DFT results

With PBEsol, we obtain for manganese on Ru sites in the RuAl(110) / Si-terminated 3C-SiC(111) coincidence interface (1.64 nm² of interface per solute atom, surface cell ratio 13:20, relative rotation 16.1°, residual SiC strain 0.8% / -1.3%) (remark: not checked against measurements; an idealized interface, with no sites tried inside the SiC) a minimum segregation energy over all sites, relative to a substitutional site in bulk RuAl (negative if bound) of -0.17 eV.
Calculations on W_Al at the Σ5 (210)[001] STGB of CsCl-type RuAl (area per solute atom of 1.19 nm²) with PBEsol (remark: not checked against measurements) yield a minimum segregation energy over all sites, relative to a substitutional site in bulk RuAl (negative if bound) of 0.07 eV.
Calculations on Cu replacing Al at the coincidence interface between RuAl(110) and Ti(0001) (one solute atom per 1.26 nm², with Ti strained -2.2% and -4.2% to fit a 10:18 surface-cell match at 5.3° rotation) with RPBE (remark: not checked against measurements; an idealized interface, with no sites tried inside the Ti; a lower structure may exist; a lower, rearranged form isn't counted) yield a minimum segregation energy over all sites, relative to a substitutional site in bulk RuAl (negative if bound) of -0.59 eV.
With r2SCAN, we obtain for Al substituting for Ru at the coincidence interface of RuAl(110) with Ti-terminated TiN(111) (substituting on the most open Ru site, one antisite atom per 1.64 nm², matched at 13:21 surface cells, rotated by 11.3°, TiN strained by 1.7% and -1.2%) (remark: not checked against measurements; an idealized interface, with no sites tried inside the TiN) a solute binding energy relative to a substitutional site in bulk RuAl, negative if bound of 0.57 eV.
With r2SCAN, we obtain for Co substituting for Ru at the coincidence interface of RuAl(110) with Ta-terminated WC-type TaN(0001) (substituting on the most open Ru site, one solute atom per 1.51 nm², matched at 6:10 surface cells, rotated by 24.7°, TaN strained by 1.6% and -0.5%) (remark: not checked against measurements; an idealized interface, with no sites tried inside the TaN) a solute binding energy relative to a substitutional site in bulk RuAl, negative if bound of 0.38 eV.